Calculated properties

hydroxylated (101) surface of α-cristobalite SiO2, 4.9 OH nm⁻², all single silanols, reaction O-AlMeCl* + O3 → O-AlCl(CH2-OOOH)* (oxidant's insertion; following O-H* + AlMe2Cl → O-AlMeCl* + CH4; the grafted Al is bonded to one O and one OH of the surface), surface cell area 1.63 nm²; r2SCAN+rVV10; C-O bond length of the newly formed bond in the product: 1.41 Å; H-O bond length of the newly formed bond in the product: 0.97 Å
Si(111) with a monolayer of H (one on each outermost Si atom), etch step (*Si)3Si• + XeF2(g) → (*Si)3SiF + XeF(g) (the dangling bond taking F from XeF2), 1.15 nm² supercell; RPBE//r2SCAN+rVV10 (remark: not checked against measurements; other bonds change too); relative energy of the separated products (separated reactants = 0): -2.97 eV; E_des of the gaseous product: 2.20 eV
gaseous InMe2(nPr), name: dimethyl(propyl)indium; binary-encounter-Bethe (BEB) theory on G0W0 levels//ωB97X-D3(BJ) (remark: this method missed its lab check); σ_max (total electron-impact ionization): 20.6 Å²
FeAl (Pm-3m), in tension along [100], other stresses relaxed; r2SCAN (remark: a lower, probably false magnetic state was set aside; run without spin, though a magnetic state lies lower at the highest stress); true tensile stress at 1% strain: 1.96 GPa; true tensile stress at 2.5% strain: 4.71 GPa; true tensile stress at 5% strain: 8.78 GPa
CoPtO2 (platinum cobaltate) (R-3m); PBEsol (remark: not checked against measurements); A_FS (sum of spin-up and spin-down): 14.9 Å⁻²; average Fermi velocity: 9.05 ×10⁵ m/s; density of states at the Fermi level: 0.122 states/(eV atom)
hydrogen interstitial defect in a-In-Sn-O, In/Sn = 5/1, charge +1, H bonded to an O whose In neighbours lie at 2.10 and 2.33 Å, next O at 2.17 Å from the H; r2SCAN (remark: a learned potential made the glass; this method's wavenumbers just missed their lab check); harmonic ν(O-H): 3647 1/cm; d_O-H: 0.971 Å; Bader charge of H: 0.58 e
elementary step IrH(PF3)4* → IrH(PF3)3* + PF3* on Ir(111) at an O precoverage of 5.0 nm⁻², 1.61 nm² surface supercell; harmonic transition-state theory on RPBE//rev-vdW-DF2 (remark: the saddle is mainly another motion than the bond's breaking; may be too fast, as any rise to the separated fragments isn't counted; the reactant is unbound in this method, so this means little); log10(k_1/s⁻¹), forward step, T = 200 °C: -9.9; log10(k_1/s⁻¹), forward step, T = 300 °C: -6.3; log10(k_1/s⁻¹), forward step, T = 400 °C: -3.7
saturated AlN(10-10) with one Al–OH bond per topmost Al and one N–H bond per topmost N, band of the bend of NH bonded to three Al (the lower in wavenumber of 2 such; one mode per cell) at the reacting site after the step O-H* + HfCl4 → O-HfCl3* + HCl, 0.9 nm² supercell; r2SCAN+rVV10 (remark: not checked against measurements; the product may have lower forms); integrated IR absorption intensity per cell, polarised along the surface normal: 30 km/mol
monoclinic hafnium dioxide (P2_1/c), W–Si defect pair (W_{Hf}–Si_{Hf}), charge +2, atom: W with 7 O at 1.87 to 2.22 Å, part of the defect; r2SCAN ΔSCF (remark: such values missed their lab check, which had only other elements); W 4f XPS chemical shift vs. W on the Hf site (q = +2): -0.36 eV; initial-state component of the W 4f XPS chemical shift, referenced to tungsten substituting for hafnium in the +2 charge state: -0.41 eV; final-state screening term in ΔE_B(W 4f) relative to W_Hf(q = +2): 0.05 eV
amorphous indium-zinc oxide (1:5 In:Zn), Zn atom (bonded to 3 O and 1 H; to 4 O without the defect; 1.68 Å from the defect) at interstitial H (charge -1; as H on metal; nearest metals Zn at 1.7 Å, Zn at 1.7 Å, Zn at 2.6 Å, In at 2.6 Å and In at 3.3 Å); HSE06 on r2SCAN geometries (remark: such values missed their lab check; a learned potential made the glass; usually not the lowest form at this charge); C_Q(⁶⁷Zn): 10.2 MHz
monolayer GeS in the SnS structure, at +2% strain along the armchair axis with the other axis held, in a form that is relaxed from a start with the two planes slid opposite ways, and the metals close together between the chalcogens, on the polar form's lattice; r2SCAN (remark: not checked against measurements); relative energy E_rel with the polar configuration as reference: 87.88 meV per 4-atom cell
W(CH3)6* splitting into W(CH3)5* and CH3* on the (112) facet of tetragonal WSi2, Si-terminated, with 3.2 N(CH3)2 per nm² preadsorbed, 1.24 nm² surface supercell; rev-vdW-DF2 (remark: this method missed its lab check on clean surfaces' barriers); forward barrier E_a,fwd, referenced to the adsorbed reactant: 0.39 eV; apparent activation energy relative to the gas-phase reactant: -0.21 eV; E_TS(covered) − E_TS(clean), both relative to the gas phase: 0.27 eV
ZnMgSe2 (P-4m2), Ni interstitial defect (Ni_{i}), ordered phase of the alloy; r2SCAN+rVV10 with HSE06 band edges (remark: a lower state may be missing; less sure for a partly filled d or f shell; the host's gap may be too narrow); (+1/+2) double donor level above the valence band: 0.59 eV; (+1/+2) double donor level below the conduction band: 2.35 eV; (0/+1) donor level above the valence band: 1.71 eV; (0/+1) donor level below the conduction band: 1.23 eV
monolayer hexagonal BN (h-BN), freestanding, one impact of a neutral 50 eV Ar atom, incident at 75° from the normal, on a line that passes 1.75 Å from N at the top and 1.78 Å from B at the top, slab at 0 K; r2SCAN molecular dynamics (remark: one trajectory, not a mean); maximum depth d_max of Ar below the topmost host atom (negative above it): -1.91 Å; projectile–B distance of closest approach: 2.17 Å; projectile–N distance of closest approach: 2.09 Å; energy of the most energetic B recoil in the target: 0.42 eV; energy of the most energetic N recoil in the target: 1.31 eV
breaking of the gallium–oxygen bond by HF in water in the Ga(OH)2(H2O)–OSn(OH)3 cluster model of indium, gallium, zinc or tin oxide (for example IGZO or ITO), 3 additional explicit H₂O, etchant at 1 mol L⁻¹, path starting with binding of the new group at the metal center; PBE0-D3(BJ)/SMD//B3LYP-D4 (remark: this method missed its lab check; the metal has fewer neighbors than in many solids, so may react far more easily than its film; the metal may hold too few waters; ωB97M-V's barriers on metals are below measured ones; forms with a further bridge, which can be much lower, were left out); activation free energy at 25 °C (largest rise from the reactants or any earlier minimum): 29.6 kJ/mol; log10 of the per-bond transition state theory rate in s⁻¹ at 25 °C in 1 M etchant: 7.6
amorphous In-Zn oxide (In:Zn = 2:1), O atom (bonded to 2 In and 2 Zn; 3.10 Å from the defect) at an O vacancy (charge +2; the missing O was bonded to 1 In and 3 Zn; nearest metals Zn at 1.9 Å, Zn at 2.3 Å, Zn at 2.4 Å, In at 2.5 Å and In at 3.3 Å); HSE06 on r2SCAN geometries (remark: such values missed their lab check; a learned potential made the glass); ¹⁷O quadrupolar coupling constant C_Q: 1.60 MHz
MoOBr* → MoBr* + O* on the Mo/N-terminated β-Mo2N(001) surface; optB88-vdW//rev-vdW-DF2 (remark: this method puts whole depositions too far uphill); reaction energy at infinite separation of the adsorbed species: 1.24 eV
a shorted capacitor of wurtzite Al0.67Sc0.33N (0001) on Pt(111) and under Hf-ended HfN(111), 8 cation planes thick, ordered alloy with zigzag chains of the rarer cation, fcc Pt and rock-salt HfN strained to fit the film, abrupt single-domain model, at the top electrode; LDA on r2SCAN+rVV10 geometries (remark: the same calculation in r2SCAN+rVV10 missed its lab check; a band edge may be pinned at the Fermi level; includes any change in the interface's bonding); ferroelectric modulation of the electron barrier height (polarisation away from minus towards the electrode): 0.52 eV
S on Si's site with added H near the interface of pseudomorphic Si0.75Ge0.25 on Si(001), 3.3 Å from interface 1 on the Si0.75Ge0.25 side; HSE06 (remark: one site in one model; this method missed its lab check); Fermi contact coupling of 29Si at the atom carrying the most spin, charge state 0: -28.0 MHz
HF2⁻-mediated Ge–O bond scission in the GeO model cluster Ge(OH)-OGeOH in water, extra explicit waters: 3, etchant: 1 M, mechanism: associative; ωB97M-V/SMD//B3LYP-D4 (remark: this method missed its lab check); ΔE‡_elec(gas) contribution to ΔG‡ (25 °C): 83.5 kJ/mol; continuum solvation correction ΔΔG_solv to the free-energy barrier at 25 °C: -22.7 kJ/mol; zero-point energy contribution to the Gibbs free energy of activation at 25 °C: -4.5 kJ/mol; thermal enthalpy contribution to the Gibbs free energy of activation at 25 °C: -0.7 kJ/mol; entropy term (-TΔS) of the free energy barrier at 25 °C: -0.2 kJ/mol
amorphous 4:1:1 indium-gallium-zinc oxide, O atom (bonded to 3 In and 1 Zn; 3.46 Å from the defect) at an O vacancy with one H 3.6 Å away (charge -1; as H on metal; the missing O was bonded to 2 In, 1 Ga and 1 Zn; the metals nearest to the vacant site are Zn at 1.8 Å, In at 1.8 Å, Zn at 2.5 Å, In at 2.7 Å and In at 3.5 Å); LAK on r2SCAN geometries (remark: such values missed their lab check; a learned potential made the glass; it may ionize in a larger cell; metals trap two of the electrons, and in HSE06 such forms are almost never as stable as charge +1); ¹⁷O quadrupolar coupling constant C_Q: 2.38 MHz
pristine Ru(0001) slab, band of the rock of CH3 bonded to three Ru (mixed with the torsion of CH3 bonded to three Ru; the higher in wavenumber of 2 such; one mode per cell) at the reacting site after the step SiMe3* → SiMe2* + Me* (earlier: SiMe3(NMe2) dissociates at its bond to NMe2), 1.0 nm² supercell; r2SCAN+rVV10 (remark: not checked against measurements; the product may have lower forms); integrated IR absorption intensity per cell, polarised along the surface normal: 0.0 km/mol
shorted capacitor of wurtzite Al0.67Sc0.33N (0001) on Pt(111) and under W(110), 8 cation planes thick, ordered alloy with zigzag chains of the rarer cation, fcc Pt and bcc W strained to fit the film, abrupt single-domain model; RPBE on r2SCAN+rVV10 geometries (remark: not checked against measurements; an electrode reconstructed); difference in average electron barrier height of the two interfaces (polarization up minus down): 0.00 eV; energy of the up-polarized state relative to the down-polarized state: 1.86 J/m2
CoSi (cobalt monosilicide) (P2_13), B20 structure, loaded in tension along [100] under uniaxial stress; r2SCAN (remark: this method missed its lab check); ideal tensile strength σ_ideal at the first Cauchy stress maximum: 24.7 GPa; ideal strength to Young's modulus ratio: 0.075